{"compound": "HgBa₂Te₂", "space_group": "P4/nmm, tetragonal", "method": "r2SCAN meta-GGA", "atomic volume [Å³/atom]": 40.5}
{"compound": "(101)-oriented SnPdNa surface", "space_group": "Pnma, orthorhombic", "method": "RPBE", "DFT-RPBE adsorption energy E_ads of O [eV]": 0.45, "CO adsorption energy (RPBE) [eV]": -0.77, "E_ads(O) − E_ads(CO) (RPBE) [eV]": 1.22}
{"compound": "NaRhS2", "space_group": "R-3m", "method": "r2SCAN meta-GGA", "magnetic moment per atom [μB/atom]": 0.00}
{"compound": "lead uranate", "space_group": "Pbcm, orthorhombic", "method": "HSE06+D3", "formation energy per atom [eV atom⁻¹]": -2.55}
{"compound": "CsAgHfSe2S", "space_group": "P21/m", "method": "r2SCAN+rVV10", "shear modulus of elasticity [GPa]": 18, "Young's modulus (Y) [GPa]": 47}
{"compound": "(010)-oriented Al₂GaCuLi₂Ge₆N₁₂ surface", "space_group": "Pc, monoclinic", "method": "r2SCAN meta-GGA", "E_surf [J m⁻²]": 1.79}
{"compound": "Hf₃GeO₈", "space_group": "I-42m, tetragonal", "method": "r2SCAN meta-GGA", "density [g/cm3]": 9.42, "decomposition energy ΔE_d (compound minus competing phases) [meV per atom]": 12, "atomization energy per atom [eV atom⁻¹]": 7.11}
{"compound": "Mo₃₁SiO₄₇N", "space_group": "P1, triclinic", "method": "r2SCAN+U", "atomic volume [Å³/atom]": 11.9}
{"compound": "Pd4Pt2Au3Bi", "space_group": "I4/mmm", "method": "r2SCAN+rVV10", "shear modulus of elasticity [GPa]": 36, "Young's modulus (Y) [GPa]": 100}
{"compound": "indium sesquiselenide", "space_group": "Cc, monoclinic", "experiment": "In2Se3 (hexagonal): formation enthalpy = -326 kJ/mol", "method": "r2SCAN+rVV10", "formation energy per atom [eV atom⁻¹]": -0.67}
{"compound": "Hg₂Mg₂Ag₃Tl₅Na₂S₁₄", "space_group": "P2₁, monoclinic", "method": "r2SCAN meta-GGA", "magnetic moment per atom [μB/atom]": 0.00}
{"compound": "Zr₄GaSe₄S₄", "space_group": "F-43m, cubic", "method": "r2SCAN meta-GGA", "density [g/cm3]": 4.70, "decomposition energy ΔE_d (compound minus competing phases) [meV per atom]": 72, "atomization energy per atom [eV atom⁻¹]": 5.16, "electronic density of states at the Fermi level N(E_F) [per eV per atom]": 0.43}